Calculated properties

With transition-state theory on rev-vdW-DF2//r2SCAN+rVV10, we obtain for the reaction O-H* + Mo(NMe2)4 → O-Mo(NMe2)3* + HNMe2 (Mo(NMe2)4 = tetrakis(dimethylamido)molybdenum) at a full inhibitor layer of acetic acid (bound by AcOH + OH* → C2H3O2* + H2O; 3.4 per nm²) on amorphous SiO2 with 4.1 OH/nm² (1.45 nm² cell, gas at 10 Pa) (remark: not checked against measurements; from a constrained structure, not a true saddle; one patch of a glass that a learned potential made; the slab has a lower form; with estimated vibrations) a lg(r_net / s⁻¹) per site, competing pathways excluded, T = 150 °C of -10.8, a lg(r_net / s⁻¹) per site, competing pathways excluded, T = 250 °C of -9.7 and a lg(r_net / s⁻¹) per site, competing pathways excluded, T = 350 °C of -8.9.
Calculations on the reaction [C2H3O2]* + Ru(dmbd)(CO)3 → [C2H3O2]Ru(dmbd)(CO)2* + CO (Ru(dmbd)(CO)3 = tricarbonyl(2,3-dimethylbutadiene)ruthenium) at a full inhibitor layer of acetic acid (bound by AcOH + NH2* → C2H3O2* + NH3; 4.3 per nm²), less one molecule per cell, on amorphous Si3N4 film surface with NH2 and NH site densities of 4.3 and 4.3 nm⁻², respectively (1.16 nm² cell, gas at 10 Pa) with transition-state theory on HSE06-D3(BJ)//r2SCAN+rVV10 (remark: not checked against measurements; an unconfirmed saddle; its edge-sharing tetrahedra may be unusually reactive; one patch of a glass that a learned potential made; the slab has a lower form; with estimated vibrations) yield a lg(r_net / s⁻¹) per site, competing pathways excluded, T = 150 °C of -17.4, a lg(r_net / s⁻¹) per site, competing pathways excluded, T = 250 °C of -14.7 and a lg(r_net / s⁻¹) per site, competing pathways excluded, T = 350 °C of -12.8.
With transition-state theory on r2SCAN+rVV10, we obtain for the reaction [C4H9S]* + TiCl4 → Cl* + [C4H9S]TiCl3 at a full inhibitor layer of butanethiol (bound by BuSH → C4H9S* + ½ H2; 5.7 per nm²), less one molecule per cell, on bare Ru(0001) surface (1.57 nm² cell, gas at 10 Pa) (remark: not checked against measurements; each molecule is taken to wait as the bound ion; from a constrained structure, not a true saddle; the adsorbed precursor is ionized, so this holds only at about one per cell; the products lie above the transition state; the separated products may be too high; the top may be a constrained point on the way into the layer; with estimated vibrations) a lg(r_net / s⁻¹) per site, competing pathways excluded, T = 150 °C of -20.2, a lg(r_net / s⁻¹) per site, competing pathways excluded, T = 250 °C of -12.7 and a lg(r_net / s⁻¹) per site, competing pathways excluded, T = 350 °C of -7.6.